Computed values

Q: What does B3LYP-D4/C-PCM with 12 explicit outer waters give for [Ru(NO3)3(H2O)3](aq) (octahedral, doublet, ligand bound by 3 O; ligand, in any protonation state: nitrate)?
A: The mean bond length from Ru to the ligand's O is 2.042 Å, the mean bond length from Ru to water is 2.056 Å, the number of hydrogen bonds donated to the outer waters is 5 and the number of hydrogen bonds accepted from the outer waters is 5.

Q: What does transition-state theory on r²SCAN+rVV10 give for the reaction Mo(CO)6 → MoC6O6* (in which the surface's Si-N bond parts) on amorphous Si3N4 with F and NH surface densities of 4.3 and 4.3 nm⁻², respectively (1.16 nm² surface unit cell, gas-phase pressure of 10 Pa) (remark: this method missed its lab check on sticking probabilities; its edge-sharing tetrahedra may be unusually reactive; one patch of a glass that a learned potential made; the slab has a lower form; with estimated vibrations)?
A: The log10 of the net rate per site in s⁻¹, ignoring competing reactions (150 °C) is -17.9, the log10 of the net rate per site in s⁻¹, ignoring competing reactions (250 °C) is -14.5, the log10 of the net rate per site in s⁻¹, ignoring competing reactions (350 °C) is -12.1 and the log10 of the net rate per site in s⁻¹, ignoring competing reactions (450 °C) is -10.5.

Task: estimate the r²SCAN+rVV10 result for the reaction B-N + HF → B-F + H-N of one molecule with one B-N bond in amorphous sp²-bonded BN (at one 1.48 Å bond picked for a low transition state, with the attacked B bonded to 3 N, and the leaving N to 3 B at angles of 102° and 143° to the bond, in the product) (remark: the glass is a bond-switching model; other bonds change too).
Answer: Bader charge of the attacked B 2.34 e, Bader charge of the leaving N -1.93 e, Bader charge of the molecule's F -0.85 e and Bader charge of the transferred H 0.41 e

Task: estimate the harmonic transition-state theory on RPBE//rev-vdW-DF2 result for CHCHCHCCH* → CHCHCH* + CHC* on Hf/N-terminated HfN(100) (remark: the program warned about an electronic state).
Answer: log10 of the forward rate constant in s⁻¹ (200 °C) 1.3, log10 of the forward rate constant in s⁻¹ (300 °C) 3.2, log10 of the forward rate constant in s⁻¹ (400 °C) 4.6 and log10 of the backward rate constant in s⁻¹ (300 °C, per site at unit coverages) 7.3

Q: What does HSE06 give for the vacancy (VGe) in diamond-cubic germanium in Fd-3m (total spin moment of 0 μB in the 0 charge state and 1 μB in the -1 charge state) (remark: the spin is unsure; such values missed their lab check)?
A: The relaxation energy (charge 0, from the geometry of charge -1) is 0.04 eV, the Huang Rhys factor (charge 0, from the geometry of charge -1) is 4.8, the effective phonon energy (charge 0, along the 0/-1 configuration coordinate) is 8 meV, the relaxation energy (charge -1, from the geometry of charge 0) is 0.03 eV, the Huang Rhys factor (charge -1, from the geometry of charge 0) is 3.4 and the effective phonon energy (charge -1, along the 0/-1 configuration coordinate) is 9 meV.

Task: estimate the HSE06 result for nickel digermanide in Cmce (r2SCAN-optimized geometry, lattice parameters a > b > c).
Answer: ballistic conductance per area (across the (001) plane) 0.640 ×10¹⁵ S/m², ballistic conductance per area (across the (100) plane) 0.400 ×10¹⁵ S/m², ballistic conductance per area (across the (010) plane) 0.644 ×10¹⁵ S/m², ballistic conductance per area (across the (110) plane) 0.623 ×10¹⁵ S/m², ballistic conductance per area (across the (101) plane) 0.627 ×10¹⁵ S/m² and ballistic conductance per area (across the (011) plane) 0.679 ×10¹⁵ S/m²

Task: estimate the r2SCAN result for cation–anion codoped Pca2₁ HfO2 (Ta on 3.12% of cation sites, N on 1.56% of anion sites) (fully relaxed (zero stress), one Hf31TaO63N SQS realization, single ferroelectric domain, Voigt axes 1 ∥ long lattice vector and 3 ∥ P counted from fluorite) (remark: not checked against measurements).
Answer: piezoelectric constant d33 -1.4 pm/V, piezoelectric constant d31 -4.1 pm/V, piezoelectric constant d32 -1.8 pm/V, piezoelectric constant d15 -3.5 pm/V, piezoelectric constant d24 6.8 pm/V and piezoelectric constant d33,f of a clamped film (along c) -3.02 pm/V

Q: What does a collision-limit estimate on ωB97M-V//PBE0-D3(BJ) give for the gas-phase reaction YCp2(vinyl) → YCp2 + vinyl (remark: not checked against measurements)?
A: The log10 of an upper bound on the high-pressure rate constant in s⁻¹ (200 °C) is -20.0, the log10 of an upper bound on the high-pressure rate constant in s⁻¹ (300 °C) is -13.2 and the log10 of an upper bound on the high-pressure rate constant in s⁻¹ (400 °C) is -8.4.

Q: What does HSE06 on r²SCAN geometries give for an H atom (neighbours In at 1.76 Å (which has 5 O), Zn at 1.90 Å (3 O); nearest O at 2.60 and 2.82 Å; H at 2.15 Å) at an O vacancy holding two H (charge 0; as two H on metals; the missing O was bonded to 2 In and 2 Zn; nearest metals Zn at 1.8 Å, In at 2.2 Å, In at 2.4 Å, Zn at 3.0 Å and Ga at 3.4 Å) in a-InGaZnO (In:Ga:Zn = 1:1:2) (remark: such values missed their lab check, which had only other elements; a learned potential made the glass)?
A: The quadrupole coupling C_Q of ²H is 0.071 MHz and the field-gradient asymmetry η is 0.09.

Task: estimate the ωB97M-V//ωB97X-D3(BJ) result for the dissociation of gas-phase CFCl2I⁺ into CFClI⁺ and Cl (remark: not checked against measurements).
Answer: dissociation energy at 0 K 1.16 eV

Task: estimate the transition-state theory on optB88-vdW//r²SCAN+rVV10 result for the reaction Ru(tmm)(CO)3 → Ru(tmm)(CO)2* + CO* (Ru(tmm)(CO)3 = tricarbonyl(trimethylenemethane)ruthenium) at a full inhibitor layer of 3-hexyne (bound by hexyne → C6H9* + ½ H2; 3.2 per nm²) on clean Ru(0001) surface (1.57 nm² surface unit cell, gas-phase pressure of 10 Pa) (remark: not checked against measurements; with estimated vibrations).
Answer: log10 of the net rate per site in s⁻¹, ignoring competing reactions (150 °C) -17.7, log10 of the net rate per site in s⁻¹, ignoring competing reactions (250 °C) -14.6 and log10 of the net rate per site in s⁻¹, ignoring competing reactions (350 °C) -12.4

Q: What does r2SCAN give for the Ti-doped Σ3 (111)[1-10] coherent twin grain boundary of fcc Ir (sitting substitutionally on Ir positions, solute excess counted as 5.21 solute atoms per nm²)?
A: The shortest Ti-Ir distance is 2.68 Å, the Bader charge of the Ti solute is 1.61 e and the expansion normal to the boundary, relative to the clean one is 0.00 Å.

Task: estimate the PBEsol on rescaled r²SCAN geometries result for one fluorine atom introduced into the amorphous Ta36Si14N50 structure (in one cell, at the highest saddle of the easiest endless path, with nearby atoms Si 1.88, Ta 2.07, Si 2.16 Å away, without zero-point energy) (remark: not checked against measurements; for H in metallic glasses such barriers are mostly above the measured ones; a learned potential made the glass).
Answer: activation energy of permeation (per atom, from F2 gas) -1.64 eV and activation energy of diffusion 2.27 eV

Q: What does HSE06 ΔSCF on r²SCAN+rVV10 geometries give for a surface Al atom (bonded to 5 O, and to O of the adsorbate; 0.9 Å below the adsorbate-free surface's top heavy atom) beside the adsorbed product of the step OH* + CF3COOH → O2CCF3* + H2O on hydroxyl-terminated α-Al2O3(0001) at a bridging OH coverage of 15.3 nm⁻² (surface coverage 0.73 nm⁻²) (remark: its lab check passed, but had no case like this; its calibration, in a metal, may not carry over; the product may have lower forms)?
A: The core-level Al 2p3/2 binding energy (from the vacuum level of the adsorbate-free surface, calibrated to one measured line) is 77.68 eV.

Q: What does PBE0-D3(BJ)//ωB97X-D3(BJ) give for the I-loss channel forming WI⁻ in DEA to gaseous WI2 (remark: not checked against measurements; includes a large, rough spin-orbit shift; a ground state's spin is unsure)?
A: The thermochemical threshold energy at 0 K is 1.73 eV.

Q: What does r2SCAN give for an O atom (bonded to 1 In, 1 Ga and 1 Zn; to 1 In, 1 Ga and 2 Zn without the defect; 1.51 Å from the defect) at interstitial H (charge +1; as a hydroxyl; nearest metals Zn at 2.3 Å, In at 2.4 Å, Ga at 2.5 Å, Zn at 2.7 Å and In at 3.0 Å) in a-InGaZnO (In:Ga:Zn = 4:2:3) (remark: not checked against measurements; a learned potential made the glass; includes a lasting rearrangement of the glass; without the cell's charged background, about 0.2 eV higher per unit of positive charge; with the core hole its sign may differ)?
A: The initial-state O 1s binding-energy shift (relative to its element's mean in the defect-free film) is -0.43 eV and the initial-state O 1s binding-energy shift (relative to the same atom without the defect) is -0.32 eV.

Q: What does vdW-DF2 give for atomic fluorine adsorbed on the clean (111) facet of Pt (coverage of 0.94 nm⁻²)?
A: The shortest bond from adsorbate F to surface Pt is 2.01 Å.

Q: What does r²SCAN+rVV10 give for tetragonal (P42/nmc) ZrO2 with Al on 3.12% of the cation sites, Gd on 3.12% of the cation sites and compensating vacancies on 1.56% of the O sites (stress-free, one quasi-random Zr30AlGdO63 cell)?
A: The mean Bader charge of Al is 2.59 e, the mean Bader charge of Zr is 2.69 e, the mean Bader charge of Gd is 2.22 e and the mean Bader charge of O is -1.36 e.

Task: estimate the LAK + Boltzmann transport with a constant relaxation time result for GaPd2Y in Pnma (r2SCAN-optimized geometry, lattice parameters a > b > c) (remark: the same calculation in r2SCAN missed its lab check on Hall coefficients for a constant mean free path).
Answer: ordinary weak-field Hall coefficient at 295 K (negative if electron-like) (field along a) 0.702 ×10⁻¹⁰ m³/C, ordinary weak-field Hall coefficient at 295 K (negative if electron-like) (field along b) 2.27 ×10⁻¹⁰ m³/C, ordinary weak-field Hall coefficient at 295 K (negative if electron-like) (field along c) 3.08 ×10⁻¹⁰ m³/C and ordinary weak-field Hall coefficient at 295 K (negative if electron-like) (averaged over directions) 2.02 ×10⁻¹⁰ m³/C

Q: What does r2SCAN give for an In atom (bonded to 6 O; 3.42 Å from the defect) at an O vacancy holding one H (charge +1; as H on metal; the missing O was bonded to 3 In; nearest metals In at 2.0 Å, In at 2.1 Å, In at 2.5 Å, Ga at 3.2 Å and In at 3.5 Å) in indium gallium oxide (amorphous, 1 In per 1 Ga) (remark: not checked against measurements; a learned potential made the glass; without the cell's charged background, about 0.2 eV higher per unit of positive charge; with the core hole its sign may differ)?
A: The initial-state In 1s binding-energy shift (relative to its element's mean in the defect-free film) is -0.19 eV and the initial-state In 1s binding-energy shift (relative to the same atom without the defect) is 0.17 eV.

Task: estimate the ωB97M-V//ωB97X-D3(BJ) result for the gas-phase dissociative ionization e⁻ + Mo(PMe3)2 → Mo(PMe3) + PMe3⁺ + 2 e⁻ (remark: not checked against measurements; a ground state's spin is unsure).
Answer: thermochemical threshold energy at 0 K 8.88 eV

Task: estimate the ωB97M-V//ωB97X-D3(BJ) result for the gas-phase dissociative ionization e⁻ + MoCl2(PMe3)2 → MoCl2(PMe3)⁺ + PMe3 + 2 e⁻ (remark: not checked against measurements; a ground state's spin is unsure).
Answer: thermochemical threshold energy at 0 K 8.39 eV

Q: What does r²SCAN+rVV10 give for the reaction O-H* + SiMe2(tBu)(NMe2) → O-SiMe2(tBu)* + HNMe2 (SiMe2(tBu)(NMe2) = (tert-butyl)(dimethylamino)dimethylsilane) on OH-terminated amorphous SiO2 (4.1 OH nm⁻²) (supercell area of 1.45 nm²) (remark: this method missed its lab check on barriers; a lower path may exist; one patch of a glass that a learned potential made; the slab has a lower form)?
A: The activation barrier (from the adsorbed state) is 0.76 eV and the transition-state energy (relative to the separated reactants) is -0.30 eV.

Q: What does one-shot HSE06 on r²SCAN+rVV10 orbitals and geometries give for an isolated slab with 8 metal-atom layers built from bulk ferroelectric Pca21 HfO2 in the (101) orientation (polar c axis, +1.5% in-plane biaxial strain, unpassivated) (remark: not checked against measurements; includes the effect of the field from its faces' net charge; it may have no barrier to the lower form; only metastable)?
A: The excess energy per surface area (mean of both faces, relative to the equally strained crystal) is 1.842 J/m² and the energy relative to the bulk monoclinic (P21/c) phase without strain is 626.4 meV per cation.

Q: What does PBEsol ΔSCF on r²SCAN+rVV10 geometries give for a Si atom (in C2H7NSi; bonded to H and N, and to 2 Ru and Al of the surface) of reacted SiH3(NMe2) (split into C2H7NSi (on Al and Ru) and 2 × H (on Ru)) on bare RuAl(110) surface (surface coverage 1.00 nm⁻²) (remark: not checked against measurements; other products may be lower)?
A: The core-level Si 2p3/2 binding-energy shift (relative to Si bonded to 3 H and N in gaseous SiH3(NMe2), after adding the adsorbate-free surface's work function) is -2.52 eV.

Q: What does ωB97M-V without VV10//ωB97X-D3(BJ) give for gaseous InMe2(OH) (name: hydroxodimethylindium) (remark: not checked against measurements)?
A: The mean static electronic polarizability is 10.0 Å³.

Q: What does RPBE + a Boltzmann size-effect model give for InPd3 in Pm-3m (no grain boundaries, completely diffuse surface scattering, orientation average) (remark: not checked against measurements; its bulk resistivity comes from a calculation that missed its lab check)?
A: The thin-film resistivity at 295 K (5 nm thick) is 23.3 μΩ cm, the thin-film resistivity at 295 K (10 nm thick) is 18.0 μΩ cm, the thin-film resistivity at 295 K (20 nm thick) is 15.0 μΩ cm and the thin-film resistivity at 295 K (50 nm thick) is 13.2 μΩ cm.

Task: estimate the PBEsol result for polar orthorhombic ZrO2 (space group 29) with cation-site In at 6.25% and compensating O vacancies on 1.56% of the O sublattice (Zr30In2O63 SQS (one configuration), (111) film, in-plane strain -2% biaxial, single domain, long axis labelled 1, polarization axis labelled 3 with its sense taken from the fluorite parent) (remark: not checked against measurements).
Answer: elastic constant C11 384 GPa, elastic constant C22 377 GPa, elastic constant C33 370 GPa, elastic constant C23 135 GPa, elastic constant C13 133 GPa and elastic constant C12 167 GPa

Task: estimate the r2SCAN result for In_Al near the a-Al2O3/a-InGaZnO4 interface (0.8 Å into the amorphous Al2O3 from interface 1, at a site bonded to 4 O, Fermi level at the VBM of amorphous InGaZnO4, against tetragonal In and fcc Al) (remark: one site in one model; not converged with the cell's size; not checked against measurements).
Answer: formation energy (charge 0) 4.74 eV

Q: What does HSE06 on r²SCAN geometries give for a Zn atom (neighbours O at 1.93, 2.04 and 2.08 Å; H at 1.58 Å; nearest metal Ga at 2.92 Å; 1.58 Å from the defect) at an O vacancy holding one H (charge -1; as H on metal; the missing O was bonded to 2 Ga and 1 Zn; nearest metals Zn at 1.9 Å, Ga at 2.0 Å, Ga at 2.7 Å, Ga at 3.2 Å and In at 3.4 Å) in a-InGaZnO (In:Ga:Zn = 1:3:2) (remark: such values missed their lab check; a learned potential made the glass; metals trap two of the electrons, and in HSE06 such forms are almost never as stable as charge +1)?
A: The quadrupole coupling C_Q of ⁶⁷Zn is 27.4 MHz and the field-gradient asymmetry η is 0.79.

Task: estimate the harmonic transition-state theory on optB88-vdW//rev-vdW-DF2 result for the reaction C2* → 2 C* on Si-terminated HfSi(210) (axes b < c < a) (remark: the same calculation in rev-vdW-DF2 missed its lab check on barriers; the saddle has no imaginary mode on a rigid slab; the surface itself rearranges).
Answer: log10 of the forward rate constant in s⁻¹ (200 °C) -2.4, log10 of the forward rate constant in s⁻¹ (300 °C) 0.4 and log10 of the forward rate constant in s⁻¹ (400 °C) 2.3

Task: estimate the PBEsol on HSE06 geometries result for the aluminum–vacancy complex (AlSi–VSi) in silicon-I (charge -1, spin 1, about D3d symmetry, nucleus: Si with 4 Si at 2.36 to 2.39 Å, 4.0 Å from the atom with the most spin, mean of 6 alike) (remark: the ground state is unsure; the isotropic part lacks core polarization).
Answer: isotropic ²⁹Si hyperfine coupling a -3.04 MHz and axial ²⁹Si hyperfine coupling b (A∥ = a + 2b) -0.78 MHz